DFT results

Calculations on BaGa₂As₂ (P2₁/c) (+1.2% biaxial strain parallel to (001)) with GLLB-SC yield a calculated Eg^dir of 2.087 eV.